Compound & Space group & Theory & Result \\
\hline
Ag2Zn5Ga5 & C2/m & r2SCAN meta-GGA & number of electrons in occupied 4d states per Ag atom 9.8; Ag 4d-band center vs. EF (occupied states) -5.61 eV; number of electrons in occupied 3d states per Zn atom 10; Zn 3d-band center vs. EF (occupied states) -7.97 eV; number of electrons in occupied 4s states per Ga atom 1.4; Ga 4s-band center vs. EF (occupied states) -6.24 eV \\
Br₂Tl & I4₁/a & r2SCAN+rVV10 & number of electrons in occupied 6s states per Tl atom 1.6; barycentre of the filled part of the Tl 6s band referenced to the valence band edge Ev -4.09 eV; number of electrons in occupied 6p states per Tl atom 1.1; number of electrons in occupied 4p states per Br atom 5.3; barycentre of the filled part of the Br 4p band referenced to the valence band edge Ev -1.40 eV \\
Ge₂NiSrZn & I4̄m2 & r2SCAN meta-GGA & number of electrons in occupied 3d states per Ni atom 9.0; Ni 3d-band center vs. EF (occupied states) -1.57 eV; number of electrons in occupied 3d states per Zn atom 9.9; Zn 3d-band center vs. EF (occupied states) -7.71 eV; number of electrons in occupied 4s states per Ge atom 1.6; Ge 4s-band center vs. EF (occupied states) -8.82 eV \\
K₂CaCr₂O₈·2H₂O & P1̄ & r2SCAN meta-GGA & number of electrons in occupied 3p states per K atom 6.0; barycentre of the filled part of the K 3p band referenced to the valence band edge Ev -10.63 eV; number of electrons in occupied 3d states per Cr atom 3.9; barycentre of the filled part of the Cr 3d band referenced to the valence band edge Ev -3.21 eV; number of electrons in occupied 2p states per O atom 4.8; barycentre of the filled part of the O 2p band referenced to the valence band edge Ev -1.87 eV \\
AlB₁₄Na & Imma & r2SCAN meta-GGA & number of electrons in occupied 3p states per Al atom 1.3; barycentre of the filled part of the Al 3p band referenced to the valence band edge Ev -7.91 eV; number of electrons in occupied 2p states per B atom 2.4; barycentre of the filled part of the B 2p band referenced to the valence band edge Ev -4.66 eV \\
Y4PtPS2 & P2/m & r2SCAN meta-GGA & number of electrons in occupied 3p states per S atom 4.7; S 3p-band center vs. EF (occupied states) -4.89 eV \\
As₂CaO₇Sr & P1̄ & r2SCAN meta-GGA & number of electrons in occupied 4s states per As atom 0.5; barycentre of the filled part of the As 4s band referenced to the valence band edge Ev -7.93 eV; number of electrons in occupied 4p states per As atom 1.2; barycentre of the filled part of the As 4p band referenced to the valence band edge Ev -4.20 eV; number of electrons in occupied 2p states per O atom 5.1; barycentre of the filled part of the O 2p band referenced to the valence band edge Ev -1.89 eV \\
Ti3NiGa2 & P4/mmm & r2SCAN meta-GGA & number of electrons in occupied 4p states per Ga atom 2.5; Ga 4p-band center vs. EF (occupied states) -3.26 eV \\
Ca₂Ga₃Ir₄Mn & P4̄m2 & r2SCAN meta-GGA & number of electrons in occupied 3d states per Mn atom 5.5; Mn 3d-band center vs. EF (occupied states) -2.70 eV; number of electrons in occupied 5d states per Ir atom 8.3; Ir 5d-band center vs. EF (occupied states) -2.30 eV; number of electrons in occupied 4s states per Ga atom 1.3; Ga 4s-band center vs. EF (occupied states) -6.95 eV \\
LaNb3O9 & C2 & r2SCAN meta-GGA & number of electrons in occupied 5d states per La atom 1.0; barycentre of the filled part of the La 5d band referenced to the valence band edge Ev -2.80 eV; number of electrons in occupied 4f states per La atom 0.2; barycentre of the filled part of the La 4f band referenced to the valence band edge Ev -1.67 eV; number of electrons in occupied 4d states per Nb atom 2.4; barycentre of the filled part of the Nb 4d band referenced to the valence band edge Ev -3.81 eV \\
Ti3Pd2Si3 & Cmcm & r2SCAN meta-GGA & number of electrons in occupied 3d states per Ti atom 2.9; Ti 3d-band center vs. EF (occupied states) -1.70 eV; number of electrons in occupied 4d states per Pd atom 9.2; Pd 4d-band center vs. EF (occupied states) -4.46 eV; number of electrons in occupied 3p states per Si atom 3.1; Si 3p-band center vs. EF (occupied states) -3.73 eV \\
CrTiV & Imma & r2SCAN meta-GGA & number of electrons in occupied 3d states per Ti atom 2.8; Ti 3d-band center vs. EF (occupied states) -0.95 eV; number of electrons in occupied 3d states per V atom 4.0; V 3d-band center vs. EF (occupied states) -1.25 eV; number of electrons in occupied 3d states per Cr atom 5.3; Cr 3d-band center vs. EF (occupied states) -1.33 eV \\
CuGa₂NiPt₄ & P4/mmm & r2SCAN meta-GGA & number of electrons in occupied 4s states per Ga atom 1.2; Ga 4s-band center vs. EF (occupied states) -7.88 eV; number of electrons in occupied 4p states per Ga atom 2.4; Ga 4p-band center vs. EF (occupied states) -4.80 eV \\
C₂LaRh & Cc & r2SCAN meta-GGA & number of electrons in occupied 5d states per La atom 1.8; La 5d-band center vs. EF (occupied states) -3.55 eV; number of electrons in occupied 4f states per La atom 0.2; La 4f-band center vs. EF (occupied states) -2.23 eV; number of electrons in occupied 4d states per Rh atom 8.0; Rh 4d-band center vs. EF (occupied states) -2.91 eV \\
AlCu₂Mg₆ & Immm & r2SCAN meta-GGA & number of electrons in occupied 3d states per Cu atom 9.8; Cu 3d-band center vs. EF (occupied states) -3.46 eV; number of electrons in occupied 3p states per Al atom 3.6; Al 3p-band center vs. EF (occupied states) -2.67 eV \\
C₁₆H₂₆NiO₂S₄ & P1̄ & r2SCAN+rVV10 & number of electrons in occupied 3d states per Ni atom 8.8; barycentre of the filled part of the Ni 3d band referenced to the valence band edge Ev -1.00 eV; number of electrons in occupied 1s states per H atom 0.7; barycentre of the filled part of the H 1s band referenced to the valence band edge Ev -5.58 eV; number of electrons in occupied 2p states per C atom 2.8; barycentre of the filled part of the C 2p band referenced to the valence band edge Ev -5.44 eV \\
Mg2InGa9 & P4/mmm & r2SCAN meta-GGA & number of electrons in occupied 5s states per In atom 1.1; In 5s-band center vs. EF (occupied states) -4.76 eV; number of electrons in occupied 5p states per In atom 1.7; In 5p-band center vs. EF (occupied states) -4.80 eV; number of electrons in occupied 4s states per Ga atom 1.3; Ga 4s-band center vs. EF (occupied states) -5.47 eV \\
ludlamite (Fe₃(PO₄)₂·4H₂O) & - & r2SCAN+U & number of electrons in occupied 3d states per Fe atom 6.2; barycentre of the filled part of the Fe 3d band referenced to the valence band edge Ev -3.15 eV; number of electrons in occupied 1s states per H atom 0.4; barycentre of the filled part of the H 1s band referenced to the valence band edge Ev -8.82 eV; number of electrons in occupied 3p states per P atom 1.0; barycentre of the filled part of the P 3p band referenced to the valence band edge Ev -6.57 eV \\
Al₈Li₂Ni & P4/mmm & r2SCAN meta-GGA & number of electrons in occupied 3d states per Ni atom 8.9; Ni 3d-band center vs. EF (occupied states) -2.80 eV; number of electrons in occupied 3p states per Al atom 2.2; Al 3p-band center vs. EF (occupied states) -3.70 eV \\
NS₄Y₅ & I4/mmm & r2SCAN meta-GGA & number of electrons in occupied 4d states per Y atom 1.9; Y 4d-band center vs. EF (occupied states) -3.56 eV; number of electrons in occupied 2p states per N atom 4.1; N 2p-band center vs. EF (occupied states) -3.66 eV; number of electrons in occupied 3p states per S atom 4.6; S 3p-band center vs. EF (occupied states) -5.48 eV \\
BaInNi₂ & P6₃/mmc & r2SCAN meta-GGA & number of electrons in occupied 5p states per In atom 2.8; In 5p-band center vs. EF (occupied states) -2.47 eV \\
C₇H₅Cl₂NO & Cc & r2SCAN+rVV10 & number of electrons in occupied 2p states per N atom 3.7; barycentre of the filled part of the N 2p band referenced to the valence band edge Ev -5.88 eV; number of electrons in occupied 3p states per Cl atom 5.1; barycentre of the filled part of the Cl 3p band referenced to the valence band edge Ev -3.04 eV \\
La₃N₆TaY₂ & C2/m & r2SCAN meta-GGA & number of electrons in occupied 5d states per La atom 1.6; La 5d-band center vs. EF (occupied states) -3.03 eV; number of electrons in occupied 4f states per La atom 0.2; La 4f-band center vs. EF (occupied states) -2.62 eV; number of electrons in occupied 4d states per Y atom 1.4; Y 4d-band center vs. EF (occupied states) -3.29 eV \\
C2HN3PbS & Pbca & r2SCAN+rVV10 & number of electrons in occupied 6s states per Pb atom 1.9; barycentre of the filled part of the Pb 6s band referenced to the valence band edge Ev -6.67 eV; number of electrons in occupied 6p states per Pb atom 1.2; barycentre of the filled part of the Pb 6p band referenced to the valence band edge Ev -3.63 eV; number of electrons in occupied 2p states per C atom 2.3; barycentre of the filled part of the C 2p band referenced to the valence band edge Ev -6.08 eV \\